Simulation summary

[PBE] GaVMoO7 [Pm]: theoretical least direct gap = 3.51 eV
[r2SCAN] trigonal Sn4Ge2SbAs3 [P3m1]: energy of formation = -0.01 eV per atom
[DFT (HSE06)] LiNbO3-type manganese metatitanate, start: HSE06: band gap of the HSE06 run from which G0W0 starts = 3.37 eV
[r2SCANh] monoclinic NaGdTiGeO6 [Pc]: energy of formation = -2.84 eV per atom